At the PBEsol on r2SCAN geometries level, Zr substituting for Cu at the unstable stacking fault for 1/6[11-2] slip on (111) in copper [Fm-3m, #225] (remark: not checked against measurements) shows a ΔE_seg (site adjacent to the fault plane, nearest position, negative = segregation favored) of -0.141 eV.

At the rev-vdW-DF2//r2SCAN+rVV10 level, the reaction SiCl4(g) → SiCl3* + Cl* (dissociative adsorption; SiCl3 goes to the Ge atom and Cl to the Si atom) at neighbouring atoms of two dimers in one row (bare Si and bare Ge) on otherwise hydrogen-terminated Si(001) 2x1 surface (2.36 nm² cell) (remark: not checked against measurements) shows an energy of adsorption before reaction, with negative values for bound states of -0.34 eV and an energy change on going from the separated reactants to the product of -2.44 eV.

At the PBEsol ΔSCF on r2SCAN+rVV10 geometries level, a C atom (in CH3; bonded to 3 H, and to Ge of the surface) of reacted InMe3 (split into C2H6In (on Ge) and CH3 (on Ge)) on Ge(100)-p(2×2) (clean, buckled dimers) (coverage 0.78 per nm²) (remark: not checked against measurements; other products may be lower) shows a C 1s core-level shift relative to C bonded to 3 H and In in gas-phase InMe3 of -0.87 eV.

At the PBE0-D3(BJ)//ωB97X-D3(BJ) level, the reaction WF4(NH2)(g) → WF3(NH2)(g) + F(g) (remark: not checked against measurements) shows a bond dissociation energy (BDE) at 0 K of 5.36 eV.

According to LAK on r2SCAN geometries, an H atom (of a hydroxyl; nearest O at 0.983 and 1.72 Å; its O has In at 2.19 Å (which has 6 O), In at 2.20 Å (6 O)) at interstitial H (charge +1; as a hydroxyl; nearest metals In at 2.4 Å, In at 2.8 Å, In at 2.8 Å, In at 2.9 Å and Ga at 3.0 Å) in amorphous InGaZnO_x (In/Ga/Zn molar ratio 4/1/1) (remark: such values missed their lab check, which had only other elements; a learned potential made the glass) has a C_Q(²H) of 0.239 MHz and an asymmetry parameter of the nuclear quadrupole interaction of 0.09.

According to RPBE//rev-vdW-DF2, the reaction CF3C(O)2CHC(CF3)O* → CHC(CF3)O* + CF3C(O)O* on Ir(211) has an Ea from the adsorbed reactant of 0.45 eV.

According to PBEsol ΔSCF on r2SCAN+rVV10 geometries, a surface O atom (bonded to 3 Al, and to Hf of the adsorbate; level with the adsorbate-free surface's top heavy atom; one of 3 alike) beside reacted HfI4 (split into HfI3 (on Al and O) and I (on Al)) on bare α-Al2O3(0001) (coverage 0.73 per nm²) (remark: its lab check passed, but had no case like this; other products may be lower) has an O 1s core-level binding energy (CLBE, from the surface's pre-adsorption vacuum level, aligned to one measured peak) of 536.79 eV and an O 1s binding energy shift relative to the substrate peak of 1.33 eV.

At the r2SCAN + T-matrix and Boltzmann transport level, Fe on C's site in 4H-SiC [P63mc] (4H polytype, quasi-cubic (k) C site, charge +2, 2 unpaired electrons, Fe relaxed off the site, no free-carrier scattering, averaged over directions) (remark: this method missed its lab check on dopants that give free carriers; the defect's scattering is probably a little low; leaves out scattering by the defect's spin or reorientation; may not be converged in the phonon mesh) shows a 300 K lattice thermal conductivity at a defect density of 1E17 cm-3 of 425 W m-1 K-1, a kL (300 K, defect conc. 1e18 cm⁻³) of 401 W m-1 K-1, a kL (300 K, defect conc. 1e19 cm⁻³) of 303 W m-1 K-1 and a κL at 300 K with 1 × 10²⁰ defects/cm³ of 158 W m-1 K-1.

At the scalar-relativistic r2SCAN level, the Ar–Ru pair (neutral atoms, isolated) (lowest electronic state found, the interaction energy over the bare nuclei's repulsion) (remark: not checked against measurements) shows a φ(r = 1.2 Å) of 0.00503, a φ(r = 1.3 Å) of 0.00361, a φ(r = 1.4 Å) of 0.00261, a φ(r = 1.5 Å) of 0.00188, a φ(r = 1.6 Å) of 0.00132 and a φ(r = 1.8 Å) of 0.000650.

At the r2SCAN ΔSCF level, a Ga atom (with a share of the trapped electrons; neighbours O at 1.85, 1.89 and 1.92 Å; nearest metal In at 2.69 Å; 1.4 Å from the defect) at an O vacancy (charge 0; the missing O was bonded to 3 In and 1 Ga; nearest metals Ga at 1.4 Å, In at 1.8 Å, In at 2.3 Å, In at 2.9 Å and Ga at 3.7 Å) in amorphous InGaZnO_x (In/Ga/Zn molar ratio 3/2/1) (remark: not checked against measurements; a learned potential made the glass; the structure isn't a minimum in HSE06) shows a Ga 2p BE shift vs. mean Ga BE of the defect-free film of -0.52 eV.

According to DFT (r2SCAN), a pair made of a N substitutional on O and a N substitutional on O in baddeleyite-type hafnium dioxide (charge +2, at a 3-fold site of O, C1 symmetry, local vibrational mode: the only one, mainly a stretch of N-N) (remark: the ground state's spin is unsure) has a modal KE fraction on the other defect N of 0.50 and a proportion of the vibrational mode's kinetic energy carried by one atom of the defect's nitrogen pair of 0.50.

At the r2SCAN+rVV10 level, atomic F adsorbed on α-cristobalite SiO2(101) with 4.9 single silanols per nm² (coverage 0.61 per nm²) (remark: at best metastable, as a reacted form is lower in r2SCAN+rVV10; a bond of the surface opens) shows an E_def(surface) of 6.08 eV, an interaction term of the adsorption energy, with adsorbate and surface in their deformed geometries of -7.23 eV, a nonlocal vdW term of the adsorption energy of -0.06 eV, a zero-point vibrational energy difference upon adsorption of 0.07 eV and a largest harmonic wavenumber of the adsorbed species of 910 1/cm.